Calculated properties

At the DFT-r2SCAN level, AlMoSiO5 in Pmc2_1 shows an E_form of -2.7 eV atom⁻¹.
According to DFT-r2SCAN, Hf3WN6 in P-31c has an E_form of -1.3 eV atom⁻¹.
According to DFT-PBEsol, VMnAu in P4/nmm has an E_form of 0.0 eV atom⁻¹.
According to DFT-r2SCAN, Sc2Sn in P4/nmm has an E_form of -0.6 eV atom⁻¹.
According to r2SCAN+U, AlMoO3 in P2_1/m has an E_form of -2.6 eV atom⁻¹.
According to r2SCAN+rVV10, Sn2MoTe5 in P-1 has an E_form of -0.2 eV atom⁻¹.
At the r2SCAN+U level, AuCrTiMoO6 in Pmn2_1 shows an E_form of -2.1 eV atom⁻¹.
According to r2SCAN+U, YMnInO5 in P4/nmm has an E_form of -2.3 eV atom⁻¹.
According to r2SCAN+rVV10, PtIn2GeS5 in C2/m has an E_form of -0.6 eV atom⁻¹.
According to DFT-r2SCAN, HfMoMn4 in F-43m has an E_form of 0.0 eV atom⁻¹.
At the r2SCAN+rVV10 level, LaSbS4 in P-1 (no spin) shows an E_form of -1.1 eV atom⁻¹.
At the DFT-r2SCAN level, CuAl in Pnma shows an E_form of -0.2 eV atom⁻¹. Experiment gives CuAl (C2/m) a formation enthalpy of -9.8 kcal/mol (298 K).
According to r2SCAN+rVV10, In2SnO4 in I4/mmm has an E_form of -1.7 eV atom⁻¹.
According to DFT-r2SCAN, LaCmAu2 in Pbcm has an E_form of -0.9 eV atom⁻¹.
According to DFT-r2SCAN, Pt3AlO2 in P-3m1 has an E_form of -1.4 eV atom⁻¹.
According to DFT-r2SCAN, HfNbCu2 in C2 has an E_form of -0.1 eV atom⁻¹.